{"compound": "(110) ordered TiGa0.5Al0.5 surface", "space_group": "Pmmm", "system": "t_film = 6.9 Å", "method": "DFT-r2SCAN", "workfunction [eV]": 4.37}
{"compound": "(100) Co1 Ru1 Si2 surface", "space_group": "P2_1", "system": "t_film = 4.6 Å", "method": "DFT-PBEsol", "remark": "doubtful: the cells may be in different spin or electronic states, so their differences needn't come from the stated change", "workfunction [eV]": 4.68}